When the C49 TiSi<sub>2</sub>(110) surface (slab thickness = 6.8 Å) is calculated with GGA-PBEsol, the γ<sub>surf</sub> is 2.16 J/m2. We ran HSEsol on Mg substituting for In (12-fold site) in DyCoIn5 [P4/mmm] (1 in 20) and found that its average DOS within approximately ±0.4 eV of the Fermi level is 0.330 states/eV per atom, its spin polarization near the Fermi level is 0.05 %, its net spin magnetic moment per cell is 25.36 μB and its largest local spin magnetic moment μ<sub>spin</sub> is 5.095 μB. We ran r²SCAN+SOC on a neutral vacancy on the La sublattice (next to 2 P, 1 Sb and 3 Te) in La<sub>8</sub>SbP<sub>3</sub>Te<sub>4</sub> [No. 166] (32-atom simulation cell, with respect to the elemental phases) (remark: doubtful: it includes the strain energy of another functional's geometry) and found that its formation enthalpy is 3.30 eV. When Sn<sub>4</sub>Co<sub>3</sub>Fe [No. 229] is calculated with SevenNet-0 (machine-learned potential), the elastic Debye temperature θ<sub>D</sub> is 171.1 K. We ran vdW-DF3-opt1 on SrCaO4 [C2/m] and found that its reciprocal of the direction-averaged inverse hole effective mass is 1.231 m_0. When a neutral Pt-on-Co antisite defect in PtCo<sub>2</sub>Te<sub>4</sub> [No. 227] (28-atom simulation cell, with respect to the elemental phases) is calculated with r²SCAN, the formation enthalpy is -0.70 eV. We ran MACE-MPA-0 (machine-learned potential) on Ga<sub>2</sub>NiRuCa [No. 119] and found that its E<sub>form</sub> is -0.39 eV atom⁻¹. We ran optB88-vdW on ZrZn3 [P63/mmc] and found that its average DOS within approximately ±0.4 eV of the Fermi level is 0.408 states/eV per atom. When Cd<sub>2</sub>Na<sub>2</sub>RbCsO<sub>4</sub> [No. 5] is calculated with HSE (remark: doubtful: it includes the strain energy of another functional's geometry), the energy of mixing ΔE<sub>mix</sub> (reference states: RbNaCdO<sub>2</sub> and CsNaCdO<sub>2</sub>, both in space group C2/c) is 3.103 meV per atom. We ran mTASK on a neutral Ga-on-Al antisite (site 3 of 3) in InGa3Al4As8 [C2] (32-atom cell) and found that its calculated largest eigenvalue gap in the neighborhood of the Fermi level is 1.865 eV and its calculated energy gap between occupied and unoccupied states is 1.865 eV. We ran vdW-DF-C09 on LiNbO3-type TiMgO<sub>3</sub> [No. 161] and found that its calculated largest eigenvalue gap in the neighborhood of the Fermi level is 3.539 eV and its calculated energy gap between occupied and unoccupied states is 3.539 eV. In experiments on TiMgO3 (geikielite, R-3), the band gap is 3.7 eV. We ran r²SCAN+D3(BJ) on a sheet of GaSe2 [P-1] (4 layers) and found that its reciprocal of the direction-averaged inverse hole effective mass is 1.965 m_0. We ran HSE on a neutral Si-on-Sn antisite (next to 2 Si and 2 Sn) in SnSi2 [P2/m] (24-atom cell, Sn-rich) and found that its formation enthalpy is -0.44 eV. We ran HSE12s on In<sub>4</sub>Ni<sub>4</sub>Co<sub>4</sub>ZrHf<sub>3</sub> [No. 215] and found that its magnetic moment per atom is 0.50 μ_B/atom. When the Ga<sub>2</sub>Zn<sub>2</sub>MgBa(11-20) surface [No. 164] (slab thickness = 8.8 Å) is calculated with LDA (remark: doubtful: it includes the strain energy of another functional's geometry), the γ<sub>surf</sub> is 0.88 J/m2. When the ZnIrLa(11-20) surface [No. 187] (slab thickness = 10.8 Å) is calculated with r²SCAN+D3(BJ)-ATM+SOC, the average DOS within approximately ±0.2 eV of the Fermi level is 0.505 states/eV per atom. We ran PET-OMat-S (machine-learned potential) on a neutral P-on-Pt antisite in TmPtP [P-6m2] (24-atom cell, from the pure elements) and found that its formation enthalpy is 2.07 eV. When TlCs<sub>2</sub>As [No. 11] is calculated with r²SCAN, the calculated energy band gap is 0.26 eV. When Zr substituting for Se in SrSeO3 [Pnma] (1 in 8) is calculated with WC (remark: doubtful: it includes the strain energy of another functional's geometry), the ΔE<sub>sub</sub> is -6.30 eV. When the (100) surface of In5AsSb4 [Imm2] (9.1 Å film) is calculated with HISS, the ionization energy is 5.20 eV. We ran HSE12s on Sr<sub>2</sub>BaS<sub>3</sub> [No. 15] and found that its G<sub>H</sub> is 31.32 GPa, its E<sub>VRH</sub> is 77.60 GPa, its Poisson's ratio (Voigt–Reuss–Hill average) is 0.239, its speed of sound (longitudinal, polycrystalline) is 4.855 km s⁻¹, its polycrystalline shear wave velocity is 2.844 km s⁻¹ and its elastic Debye temperature θ<sub>D</sub> is 304.8 K. We ran HSE on a H atom occupying an O lattice site in Bi<sub>3</sub>Se<sub>3</sub>O [No. 176] (1 of 4 replaced) and found that its ΔE<sub>sub</sub> is 3.34 eV. We ran mBEEF on a (10-10) thin film of AlPd<sub>6</sub>La<sub>2</sub> (roughly 10 angstroms thick, using the ordered phase's crystallographic axes, outermost lanthanum atoms replaced by lutetium) and found that its average DOS within approximately ±0.2 eV of the Fermi level is 0.355 states/eV per atom. When HgNaPS<sub>4</sub> [No. 82] is calculated with GGA-PBEsol (remark: without LO-TO splitting), the highest-frequency Γ mode without LO–TO splitting is 535 cm^-1. We ran r²SCAN on the Ga<sub>2</sub>Tb(11-20) surface [No. 191] (slab thickness = 4.2 Å) (remark: doubtful: the cell isn't fully relaxed) and found that its average DOS within approximately ±0.2 eV of the Fermi level is 1.494 states/eV per atom, its spin polarization near the Fermi level is -46.37 % and its largest local spin magnetic moment μ<sub>spin</sub> is 6.030 μB. When the ZrPbF<sub>6</sub>(110) surface [No. 67] (slab thickness = 9.3 Å) is calculated with PET-OMat-S (machine-learned potential), the γ<sub>surf</sub> is 0.27 J/m2. When a Bi atom occupying a S lattice site (site 2 of 3) in Nb<sub>2</sub>PdS<sub>6</sub> [No. 12] (1 of 18 replaced) is calculated with PET-OMat-S (machine-learned potential) (remark: doubtful: it includes the strain energy of another functional's geometry), the ΔE<sub>sub</sub> is 1.52 eV. We ran mBEEF on Mo<sub>3</sub>TaSe<sub>6</sub>Te<sub>2</sub> [No. 8] and found that its average DOS within approximately ±0.4 eV of the Fermi level is 0.378 states/eV per atom. We ran HSE on the (100) surface of MgGaAs [C2] (3.7 Å film) and found that its ionization energy is 4.42 eV. We ran r²SCAN+rVV10 on the scheelite-type VYO<sub>4</sub>(101) surface [No. 88] (slab thickness = 9.1 Å) and found that its γ<sub>surf</sub> is 1.29 J/m2. We ran r²SCAN on V<sub>5</sub>P<sub>3</sub>N [No. 193] and found that its a is 6.828 Å and its lattice parameter c is 5.066 Å. Experimentally, it has a = 6.88, c = 4.771 Å (filled Mn5Si3 type). We ran Stillinger-Weber (force field) on Cd4HgSe2Te3 [R3m] and found that its G<sub>H</sub> is 21.80 GPa, its E<sub>VRH</sub> is 56.55 GPa, its elastic constant C<sub>11</sub> is 77.69 GPa, its elastic constant C<sub>12</sub> is 31.82 GPa, its elastic constant C<sub>13</sub> is 29.47 GPa and its elastic constant C<sub>33</sub> is 81.30 GPa.